DFT results

[r2SCAN+rVV10] AuGa3O6 in P2/m: V/N = 11.9 A^3/atom
[r2SCAN+rVV10] Y2NiBi4 in Pccm: V/N = 26.4 A^3/atom
[r²SCAN] beta-PtO2 in Pnnm: V/N = 10.7 A^3/atom
[r2SCAN+rVV10] Y3BiO6 in Pm: V/N = 14.2 A^3/atom